DFT results

With HSE06-D3(BJ) on r²SCAN+rVV10 geometries, we obtain for a bilayer heterojunction with a MoS2 top layer and a polar CuInP2Se6 bottom layer (2×2 stacked on 1×1, lattice mismatch accommodated by straining the polar layer, polarized away from MoS2 with its Cu on the far side) (remark: not checked against measurements) a V(top vacuum) − V(bottom vacuum) of -0.414 V.

Calculations on a GaSe-type GaTe monolayer on a polar α-In2Se3 monolayer (1×1 on 1×1 cells, the polar layer strained to fit, the polar layer's dipole away from GaSe-type GaTe, which lies on its sixfold side) with HSE06-D3(BJ) on r²SCAN+rVV10 geometries (remark: not checked against measurements) yield a V(top vacuum) − V(bottom vacuum) of -1.137 V.

Calculations on single-layer WS2 stacked on polar single-layer Ga2S3 with the α-In2Se3 structure (WS2 (2×2) rotated 30° on the four-coordinate face of the polar monolayer (√3×√3), the latter strained to match and polarized toward the interface) with HSE06-D3(BJ) on r²SCAN+rVV10 geometries (remark: not checked against measurements) yield a V(top vacuum) − V(bottom vacuum) of 1.564 V.